monoclinic BaRh2Si9 (barium rhodium silicide) (C2/c), (021)-oriented surface, outermost layer Ba (out of BaRh), subsurface Si, Rh (out of BaRh) and Si by r2SCAN -> mean tensile surface stress (τ11 + τ22)/2 0.9 N/m
cubic Laves phase HfZn2(100) surface, outermost layer a half-occupied layer of Hf, subsurface 2 Zn by r2SCAN -> mean tensile surface stress (τ11 + τ22)/2 1.5 N/m
Ca2CrN3 (P-1), (110) surface, ending in Ca over N by r2SCAN -> mean tensile surface stress (τ11 + τ22)/2 0.2 N/m
orthorhombic Ho-Zn compound HoZn3(101) surface (Pnma), outermost layer HoZn, subsurface Zn by r2SCAN -> mean tensile surface stress (τ11 + τ22)/2 0.7 N/m